MoF6* → MoF5* + F* on the Si-terminated Mo5Si3(110) surface by RPBE//rev-vdW-DF2 (remark: this method puts whole depositions too far uphill) → ΔEr (each adsorbed species calculated separately) -0.85 eV